Calculated properties

W₂ZnCaO₈ (space group I4̄) by hybrid DFT (HSE06) => theoretical band gap E_g 4.27 eV